Computed values

A neutral missing germanium atom (VGe) in ZrTiGe₂Te₂ [P4mm, No. 99] (24-atom cell, μi = μi(pure element)) was studied in DFT (PBEsol), where its defect formation energy equals 1.75 eV. the (010) FeCoPt₂ surface [Cm, No. 8] (6.7 Å thick film) was studied in vdW-DF-cx, where its magnetic moment per atom equals 1.43 μB per atom. the (112̄0) BaSrPBr surface [R3m, No. 160] (9.0 Å thick film) was studied in HSE06 hybrid DFT, where its IP equals 3.57 eV. Within r2SCAN meta-GGA, CaCu₂Ge [P6₃/mmc, No. 194] is found to have an average volume per atom of 18.4 Å³/atom. Nb substituting for W (next to 6 S) in W2Mo2S5Te3 [P3m1] (1 in 6) was studied in DFT (PBEsol), where its calculated occupied-unoccupied gap equals 0.000 eV. Within DFT (PBEsol), InGa₂P₃ [C2/m, No. 12] is found to have an average volume per atom of 21.8 Å³/atom. the (001) CaPtSi surface [P2₁3, No. 198] (12.6 Å thick film) was studied in DFT (PBEsol), where its electronic density of states near the Fermi level (within about 0.2 eV) equals 0.481 states/eV per atom. When Mg3In (Pm-3m) is measured, the band gap is 0 eV (AuCu3 type, a metal, no gap). L12 Mg3In [Pm-3m] was studied in DFT-LDA, where its calculated band gap equals 0.00 eV. Within HSE06 hybrid DFT, Ca₃Sn₂O₇ [Cmc2₁, No. 36] is found to have an a-axis length of 19.68 angstrom, a lattice parameter b of 5.568 angstrom and a lattice constant c of 5.722 angstrom. A two-dimensional (2D) nanosheet of VPt₂SSe₅ [Cm, No. 8] (2-layer slab) was studied in r2SCAN+D3(BJ), where its cleavage energy equals 0.45 J/m^2. Gallium at the germanium position (GaGe) (5-fold site) in LaCoGe₃ [I4mm, No. 107] (1/15 substitution) was studied in HSE06 hybrid DFT, where its substitution energy E_sub equals -0.03 eV. Within r2SCAN+rVV10, neutral hydrogen in an interstitial position (Hᵢ) in Pb₂Bi₂S₃Po₂ [P3̄m1, No. 164] (36-atom supercell) (remark: doubtful: the cell's symmetry or starting geometry may have kept it from a lower structure) is found to have a net spin magnetization integrated over the cell of 1 μ_B and a highest spin moment of any atom of 0.601 μ_B.